DFT results

Formula & Symmetry & Functional & Result \\
\hline
LiPd2Pb & Fm-3m & WC & density of states N(E) averaged over approximately E$_{F}$ ± 0.2 eV 0.423 states/eV per atom; mean magnitude of the group velocity on the Fermi surface 7.945 10⁵ m/s \\
CdSe & P6$_{3}$/mmc, No. 194 & WC & density of states N(E) averaged over approximately E$_{F}$ ± 0.2 eV 0.030 states/eV per atom \\